Simulation summary

Calculations on a neutral K-site vacancy (VK) (8-fold site) in K₃CrO₈ (I-42m, #121) (periodic cell with 24 atoms) with PBEsol+U (remark: doubtful: the moment doesn't fit the electron count, so bands are partly filled on this k-mesh) yield a total spin moment per cell of 2.39 Bohr magnetons and a maximum atom-resolved spin moment of 1.392 Bohr magnetons.
Calculations on MgPtNiAl (F-43m, #216) with r2SCAN+rVV10 yield a mean atomic volume of 13.6 Å^3/atom.
With r2SCAN meta-GGA, we obtain for a (0 0 1)-oriented surface of Tl₂CdGeS₄ (I-42m, #121) (6.5 Å thick film) a calculated band-gap energy of 0.28 eV.
With HISS+SOC, we obtain for In₅PAs₂Sb₂ (Imm2, #44) a calculated direct band gap of 0.416 eV.
With HSE12s, we obtain for a neutral Se-site vacancy (VSe) (site 4 of 4) in TiZr₂TaSe₈ (C2/m, #12) (periodic cell with 24 atoms) a density of states N(E) averaged over approximately EF ± 0.4 eV of 0.407 states/eV per atom.
Calculations on a substitutional Cl impurity at the S site (ClS) (next to 2 Mo and 1 Nb) in NbMo₃S₃Se₅ (Cm, #8) (1/6 substitution) with GFN1-xTB (tight binding) yield a density of states N(E) averaged over approximately EF ± 0.4 eV of 0.322 states/eV per atom.
With DFT-LDA, we obtain for chalcopyrite zinc germanium arsenide a bulk modulus B of 70 GPa.
With SCAN, we obtain for Hg2PoTe (P4/mmm) a density of states N(E) averaged over approximately EF ± 0.4 eV of 0.541 states/eV per atom.